First-principles data

With GGA-PBEsol, we obtain for the (010) surface of GaPd₈Te₂ (No. 2) (thickness t = 12.0 Å) a γ_surf of 1.07 J m-2.
Calculations on the (001) surface of InAgTi (No. 12) (thickness t = 9.6 Å) with BEEF-vdW (remark: doubtful: a label or description may not fit the structure that was computed) yield a density of states N(E) averaged over approximately EF ± 0.2 eV of 0.702 states/eV per atom, a spin polarization P close to the Fermi level of 8.17 % and a maximum atom-resolved spin moment of 1.143 μ_B.
Calculations on Cd_Zn× (site 3 of 3) in Zn₃HgCd₃S₇ (No. 160) (supercell size: 42 atoms) with r²SCAN yield a calculated widest gap in the density of states around EF of 1.091 eV and a calculated HOMO-LUMO gap of 1.091 eV.
Calculations on Sn₃Sr₂O₈ (No. 12) with GGA-PBEsol yield an enthalpy of formation of -2.22 eV atom⁻¹.
With r²SCAN, we obtain for the (110) surface of Pt₂Co₃Fe₅ (No. 123) (thickness t = 7.7 Å) a WF of 4.86 eV.
With r²SCAN, we obtain for Mo₂WTa₃ (No. 65) a mean atomic volume of 16.7 Å3/atom.
Calculations on S substituting for P in Nb4InC2P (P-6m2) (1 in 4) with SOGGA yield a density of states N(E) averaged over approximately EF ± 0.4 eV of 0.397 states/eV per atom.
With GGA-PBEsol, we obtain for MgLaSn (Fmmm) (remark: doubtful: it relaxed to a cell whose proportions differ from the given one's by over 8%) a mean atomic volume of 27.9 Å3/atom.
Calculations on the (110) surface of Sc2RhPd (P4/mmm) (9.0 Å film) with HSE yield a calculated VBM–CBM gap of 0.00 eV.
With LDA (VWN), we obtain for a film, in (100) orientation, of CdPd₂Ce₂ (ca. 12 Å thick) a net magnetization of 0.28 μ_B/atom.
Calculations on the (010) surface of K2N2Cl (C2/m) (8.4 Å film) with PET-MAD-S 1.6 (machine-learned potential) yield a γ_surf of 0.31 J m-2.
With GGA-PBEsol, we obtain for the (0001) surface of Ta2NbCo9 (R-3m) (12.3 Å film) a WF of 4.99 eV.
Calculations on the (010) surface of HfCu₂Tl₂S₄ (No. 12) (thickness t = 7.4 Å) with LDA yield an IP of 5.25 eV.
Calculations on Li substituting for Pd (next to 4 Au, 7 Pd and 1 W) in WPd4Au (Pmmm) (1 in 24) with r²SCAN yield a lattice parameter a of 2.791 angstrom, a b-axis lattice constant of 3.959 angstrom, a cell parameter along the c axis of 8.280 angstrom, an average of the 12 shortest interatomic distances from the doping site of 2.787 angstrom and a ΔV/V (per-atom volumes) of -0.303 %.
With TM, we obtain for Se_S× (site 3 of 3) in Hf₄S₃Se₄Te (No. 6) (24-atom host supercell, chemical potentials taken from the elemental phases) (remark: doubtful: it includes the strain energy of another functional's geometry) a formation energy E_f of 0.45 eV.
Calculations on CoZn₃F₈ (No. 12) with r2SCAN+rVV10 yield a maximum atom-resolved spin moment of 2.765 μ_B.